First-principles data

Calculations on N substituting for O (next to 1 Ti) in Pb2ZrTiO6 (P4mm) (4.17% N) with r2SCAN meta-GGA yield a net μ<sub>spin</sub> per cell of 1 Bohr magnetons and a maximum atom-resolved spin moment of 0.473 Bohr magnetons.
With DFT (PBEsol), we obtain for a neutral Mg vacancy in cubic perovskite KMgH<sub>3</sub> (40-atom supercell) (remark: doubtful: the moment doesn't fit the electron count, so bands are partly filled on this k-mesh) a net μ<sub>spin</sub> per cell of 0.889 Bohr magnetons and a maximum atom-resolved spin moment of 0.064 Bohr magnetons.
With DFT (PBEsol), we obtain for a neutral S vacancy in NaCl-type BaS (32-atom supercell) (remark: doubtful: the moment doesn't fit the electron count, so bands are partly filled on this k-mesh) a net μ<sub>spin</sub> per cell of 0.750 Bohr magnetons and a maximum atom-resolved spin moment of 0.015 Bohr magnetons.
Calculations on a neutral H interstitial in HfZrGeSnO8 (I-4) (24-atom cell) with DFT (PBE) yield a net μ<sub>spin</sub> per cell of 1 Bohr magnetons and a maximum atom-resolved spin moment of 0.743 Bohr magnetons.
With DFT (PBE), we obtain for a neutral Al vacancy in cubic AlP (54-atom supercell) (remark: doubtful: the moment doesn't fit the electron count, so bands are partly filled on this k-mesh) a net μ<sub>spin</sub> per cell of 1.25 Bohr magnetons and a maximum atom-resolved spin moment of 0.129 Bohr magnetons.
With DFT (PBEsol), we obtain for a neutral Ga vacancy (site 1 of 2) in ScInGa2O6 (R3) (40-atom cell) a net μ<sub>spin</sub> per cell of 2.999 Bohr magnetons and a maximum atom-resolved spin moment of 0.339 Bohr magnetons.
Calculations on substitutional Li in a sheet of C (2.08% Li doping) with r2SCAN+rVV10 (remark: doubtful: the moment doesn't fit the electron count, so bands are partly filled on this k-mesh) yield a net μ<sub>spin</sub> per cell of 2 Bohr magnetons and a maximum atom-resolved spin moment of 0.238 Bohr magnetons.
Calculations on a neutral Na vacancy (site 2 of 2) in Al4 Li1 Na3 O8 (C2, No. 5) (32-atom supercell) with PBE+D4 yield a net μ<sub>spin</sub> per cell of 1 Bohr magnetons and a maximum atom-resolved spin moment of 0.122 Bohr magnetons.
With DFT (PBE), we obtain for Mo substituting for Ti in C15 TiCo<sub>2</sub> (1 out of 8) (remark: doubtful) a net μ<sub>spin</sub> per cell of 2.991 Bohr magnetons.
Calculations on In substituting for vanadium in B2 Mn1 O6 V1 (R-3, No. 148) (1 out of 4) with HSE03 yield a net μ<sub>spin</sub> per cell of 22 Bohr magnetons and a maximum atom-resolved spin moment of 4.098 Bohr magnetons.
Calculations on Hf substituting for Nb in ferroelectric LiNbO3 (R3c) (1 in 8) with DFT (PBE) yield a net μ<sub>spin</sub> per cell of 0.998 Bohr magnetons and a maximum atom-resolved spin moment of 0.116 Bohr magnetons.
Calculations on a neutral P vacancy in chalcopyrite-type ZnSnP<sub>2</sub> (32-atom supercell) with r2SCAN meta-GGA (remark: doubtful) yield a net μ<sub>spin</sub> per cell of 0.928 Bohr magnetons.
Calculations on As substituting for S in Hf1 S2 Se2 Zr1 (P-3m1, No. 164) (1 out of 8) with r2SCAN+rVV10 (remark: doubtful) yield a net μ<sub>spin</sub> per cell of 0.382 Bohr magnetons and a maximum atom-resolved spin moment of 0.056 Bohr magnetons.
Calculations on a neutral Ge vacancy (site 7 of 8) in Ge2 Si1 (P3m1, No. 156) (36-atom supercell) with DFT (PBEsol) (remark: doubtful) yield a net μ<sub>spin</sub> per cell of 0.303 Bohr magnetons and a maximum atom-resolved spin moment of 0.044 Bohr magnetons.
Calculations on Pb substituting for Ga (next to 1 In and 3 Se) in Ga2 In2 S1 Se3 (P3m1, No. 156) (ε<sub>biaxial</sub> = +1%, strain plane (0001) in the ordered-cell basis, doping level 1/8) with PBE+D3(BJ) (remark: doubtful: the moment doesn't fit the electron count, so bands are partly filled on this k-mesh) yield a net μ<sub>spin</sub> per cell of 0.556 Bohr magnetons and a maximum atom-resolved spin moment of 0.053 Bohr magnetons.
With r2SCAN meta-GGA, we obtain for neutral interstitial C in Cr1 Si1 Te3 (R-3, No. 148) (30-atom supercell) a net μ<sub>spin</sub> per cell of 16 Bohr magnetons and a maximum atom-resolved spin moment of 3.025 Bohr magnetons.